{"compound": "gaseous ZrBr⁻", "system": "triplet, anion of: zirconium monobromide", "method": "ωB97X-D3(BJ)", "Zr–Br distance [Å]": 2.605}
{"compound": "gaseous ZrBr", "method": "PBE0-D3(BJ)", "remark": "spin-orbit coupling is treated only roughly; a ground state's spin is unsure", "interatomic distance between the central zirconium atom and the bromine atom of the ligand [Å]": 2.498, "IAO net atomic charge on the central zirconium atom [e]": 0.40, "q_Bader(Zr), central atom [e]": 0.66}